Task: estimate the r2SCAN meta-GGA result for an extra Pd atom in amorphous Ni50Zr50 (relaxed from the largest voids, mean over sites) (remark: a learned potential made the glass).
Answer: Bader charge of Pd at the saddle point of the lowest-barrier hop -1.30 e, V_B(Pd) at the TS of the lowest-E_a hop 21.7 Å³, local moment on the Pd atom at the top of the lowest migration barrier 0 μB and d_min(Pd–X), X = any atom, at the lowest-energy-barrier saddle point 2.52 Å

Task: estimate the r2SCAN meta-GGA result for an interstitial Pd solute atom in hydrogen-containing amorphous silicon nitride (SiN:H, 20% H) (defect charge 0, ensemble average over cells) (remark: the glass is a bond-switching model; the guest binds to a flaw of the glass in some cells).
Answer: Bader atomic charge of Pd at the migration starting point -0.25 e, net spin moment at the start of migration 0.0 μB, Pd nearest-neighbor distance before migration 1.76 Å and deformation energy of the glass, initial site of the hop 2.15 eV

Q: What does r2SCAN on r2SCAN+rVV10 geometries give for a surface Pd atom (bonded to 9 Pd, and to O of the adsorbate; 0.1 Å above the adsorbate-free surface's top heavy atom) beside intact adsorbed MoO2Cl2 on bare Pd(111) slab (adsorbed at a surface density of 0.95 × 10¹⁴ per cm²) (remark: at best metastable, as a reacted form is lower)?
A: The Bader charge on Pd in the ground state is 0.08 e and the net Bader charge of the core-ionized palladium atom, core-hole charge included is 0.25 e.

Task: estimate the r2SCAN meta-GGA result for Pd on N's site in ZrN (space group Fm-3m).
Answer: q_Bader(Pd) -1.61 e, local magnetic moment on Pd 0 μB, Ω_rel 15.3 Å³ and d_min(Pd-Zr) 2.50 Å